First-principles data

At the r²SCAN+rVV10 level, K3As7 [P-3] shows a density of 3.17 g/cm³ and a cohesive energy of 2.84 eV/atom.
According to r2SCAN meta-GGA, orthorhombic CsNaFe2O4 [C222_1, No. 20] has a formation energy of -1.72 eV per atom.
According to r²SCAN+rVV10, beta-CsCoO2 has a calculated band gap of 0.40 eV.
At the DFT (PBE) level, tetragonal CsLaTe4 [P4/nbm, No. 125] shows a magnetic moment of 0.00 μB per atom.